Calculated properties

Within RPBE//rev-vdW-DF2, *Ru(CH3) → *Ru(CH2) + *H over Ru(0001) (remark: this method puts whole depositions too far uphill) is found to have a surface reaction energy ΔE, each adsorbate in its own cell of 0.22 eV.
Within rev-vdW-DF2, the reaction Rh(CH2CHCHCH2)(Cp)* + O* → Rh(CH2CHCCH2)(Cp)* + OH* on Rh(211) (remark: this method puts whole depositions too far uphill) is found to have a surface reaction energy ΔE, each adsorbate in its own cell of -0.88 eV.